Calculated properties

Task: estimate the optB88-vdW//rev-vdW-DF2 result for Al(CH3)2Cl adsorbed on Rh(211) (remark: the same calculation in rev-vdW-DF2 missed its lab check on binding energies; some starts fell apart, so it may be short-lived).
Answer: G_ads (harmonic), 10 Pa, 200 °C -1.15 eV, G_ads (harmonic), 10 Pa, 300 °C -0.89 eV and G_ads (harmonic), 10 Pa, 400 °C -0.63 eV

Q: What does rev-vdW-DF2 give for molecularly adsorbed H(acac) on Cu(111) (Hacac: acetylacetone (enol)) (remark: this method missed its lab check on binding energies)?
A: The G_ads (harmonic), 10 Pa, 200 °C is 0.65 eV, the G_ads (harmonic), 10 Pa, 300 °C is 0.89 eV and the G_ads (harmonic), 10 Pa, 400 °C is 1.13 eV.